Re3Ni7 [C2/m], (11-2) surface | DFT (r2SCAN) (remark: on (11−2), next to Re) | transition-state energy for splitting H2 in r2SCAN: -0.51 eV